DFT results

Ti-Nb-Ga compound TiNb2Ga2 (P4/mbm) by DFT-r2SCAN => heat of formation -0.45 eV atom⁻¹
NaGeP (P63mc) by DFT (LDA) (remark: doubtful: it includes the strain energy of another functional's geometry) => heat of formation -0.30 eV atom⁻¹
Sr-Au-Zn compound SrAu5Zn (I-4m2) by DFT-PBEsol => heat of formation -0.41 eV atom⁻¹
K2PbMo2O8 (R-3m) by DFT-r2SCAN => heat of formation -2.17 eV atom⁻¹
Ru-Ni-Cu compound RuNi2Cu2 (R-3m) by DFT-r2SCAN (remark: doubtful: it includes the strain energy of another functional's geometry) => heat of formation 0.11 eV atom⁻¹
hafnium zirconium sulfide HfZr3S8 (R-3m), two-dimensional crystal, 1 layer by r2SCAN+D3(BJ) => heat of formation -1.79 eV atom⁻¹
lithium iron tin oxide LiFeSn2O6 (R3) by SCAN (remark: doubtful: it includes the strain energy of another functional's geometry) => heat of formation -1.87 eV atom⁻¹
MgCd2S3 (Cmc21) by DFT-r2SCAN => heat of formation -1.11 eV atom⁻¹